r2SCAN meta-GGA run on HfTiB4 (space group P6/mmm) finished: plasma energy ħω_p = 4.2 eV, Fermi velocity vF (rms) = 0.74 ×10⁶ m/s, DOS at EF summed over both spin channels = 0.11 per eV per atom, electron-phonon coupling strength = 0.12, electron-phonon coupling parameter for transport = 0.13, median phonon energy weighted by α_tr²F(ω)/ω = 40 meV
PBEsol with spin–orbit coupling run on PdHf2 (space group #139) finished: plasma energy ħω_p = 4.6 eV, Fermi velocity vF (rms) = 0.53 ×10⁶ m/s, electron–phonon coupling-weighted log-average phonon energy ħω_log = 11 meV, coupling-weighted RMS phonon energy = 13 meV, λ⟨ω²⟩ = 54 meV², λ-weighted median phonon energy = 11 meV
PBEsol with spin–orbit coupling run on CaAu4Cd2 (space group I4/mmm) finished: plasma energy ħω_p = 5.2 eV, Fermi velocity vF (rms) = 0.81 ×10⁶ m/s, electron–phonon coupling-weighted log-average phonon energy ħω_log = 8.3 meV, coupling-weighted RMS phonon energy = 11 meV, λ⟨ω²⟩ = 33 meV², λ-weighted median phonon energy = 7.7 meV
r2SCAN meta-GGA run on ZnPdSm (space group #189) finished: plasma energy ħω_p = 3.8 eV, Fermi velocity vF (rms) = 0.40 ×10⁶ m/s, electron–phonon coupling-weighted log-average phonon energy ħω_log = 9.8 meV, coupling-weighted RMS phonon energy = 12 meV, λ⟨ω²⟩ = 90 meV², λ-weighted median phonon energy = 10 meV